First-principles data

Task: estimate the scalar-relativistic CCSD(T) result for a single gas-phase pair of neutral Hf and Au atoms (lowest-energy state found, with respect to the isolated atoms) (remark: not checked against measurements; lacks spin-orbit coupling, which matters here).
Answer: interaction energy (1.1 Å apart) 183.8 eV, interaction energy (1.2 Å apart) 115.1 eV, interaction energy (1.3 Å apart) 72.64 eV, interaction energy (1.4 Å apart) 46.01 eV, interaction energy (1.6 Å apart) 17.60 eV and interaction energy (1.8 Å apart) 5.379 eV

Task: estimate the HSE06 (partly with r2SCAN force constants) + T-matrix and Boltzmann transport result for a Ge substitutional on Ga (Ge_Ga) in GaP (charge state +1, free-carrier scattering neglected, defect concentration 1 × 10²⁰ cm⁻³) (remark: the same calculation in r2SCAN missed its lab check on dopants that give free carriers; the defect's scattering is probably a little low).
Answer: lattice thermal conductivity at 300 K (with only the defect's force-constant change) 103 W/(m K)

Q: What does optB88-vdW//r2SCAN+rVV10 give for the reaction MoCl5 → MoCl5* (between the inhibitors) at a full inhibitor layer of acetylacetone (enol) (bound by Hacac → C5H7O2* + ½ H2; 2.7 per nm²) on bare Co(0001) (1.47 nm² cell) (remark: not checked against measurements; the adsorbed precursor is ionized, so this holds only at about one per cell; the inhibitors move aside, over an unknown barrier; the top may be a constrained point on the way into the layer)?
A: The activation barrier (from the adsorbed state) is 2.08 eV.

Task: estimate the transition-state theory on rev-vdW-DF2//r2SCAN+rVV10 result for the etch step (*Ge)3GeCl + HF(g) → (*Ge)3GeF + HCl(g) (HF replacing Cl) on Ge(111), with one Cl on each top Ge atom (1.25 nm² cell) (remark: r2SCAN+rVV10 missed its lab check on barriers).
Answer: log10 of the rate of crossing the barrier in s⁻¹ (from the gas at 1 Torr, per free site, 25 °C) -11.6, log10 of the rate of crossing the barrier in s⁻¹ (from the gas at 1 Torr, per free site, 250 °C) -5.5, log10 of the rate of crossing the barrier in s⁻¹ (from the gas at 1 Torr, per free site, 600 °C) -2.2 and log10 of the rate constant of crossing the barrier in s⁻¹ (from the adsorbed state, 25 °C) -4.9

Task: estimate the optB88-vdW//rev-vdW-DF2 result for the reaction Ru(tmm)(CO)* → Ru(tmm)* + CO* on Ru(10-11) (tmm: trimethylenemethane) (remark: the same calculation in rev-vdW-DF2 missed its lab check).
Answer: activation barrier from the adsorbed reactant 0.11 eV

Task: estimate the r2SCAN result for one absorbed water molecule (undissociated or split into a hydroxyl pair) in amorphous InGaZnO₄ at a reduced mass density of 4.75 g/cm³ (charge 0, as two hydroxyls, with O bonded to Zn at 2.08 Å, Zn at 2.13 Å, Zn at 2.16 Å, and O bonded to Zn at 1.99 Å, In at 2.12 Å) (remark: a learned potential made the glass).
Answer: highest harmonic wavenumber of the defect's atoms, with the host held 3714 cm-1 and mean Bader charge of that O -1.26 e

Task: estimate the r2SCAN result for a regular Si-Si bond with added 2 H near the interface of SiO2 on Si(001) (0.2 Å into the amorphous SiO2 from interface 2) (remark: one site in one model; not checked against measurements).
Answer: passivation reaction energy (negative if exothermic) exchanging atoms with H2 molecules (Fermi level at mid-gap of Si) 0.40 eV

Q: What does transition-state theory on optB88-vdW//r2SCAN+rVV10 give for the reaction O-H* + Mo(NtBu)2(NMe2)2 → O-Mo(NtBu)2(NMe2)* + HNMe2 (Mo(NtBu)2(NMe2)2 = bis(tert-butylimido)bis(dimethylamido)molybdenum) at a full inhibitor layer of acetic acid (bound by AcOH + OH* → C2H3O2* + H2O; 3.4 per nm²) on amorphous SiO₂ with 4.1×10¹⁴ OH/cm² (surface cell area 1.45 nm², p = 10 Pa) (remark: not checked against measurements; an unconfirmed saddle; one patch of a glass that a learned potential made; the separated products may be too high; the slab has a lower form; with estimated vibrations)?
A: The log10 of the net rate per site in s⁻¹, ignoring competing reactions (150 °C) is -0.3, the log10 of the net rate per site in s⁻¹, ignoring competing reactions (250 °C) is -1.5 and the log10 of the net rate per site in s⁻¹, ignoring competing reactions (350 °C) is -2.2.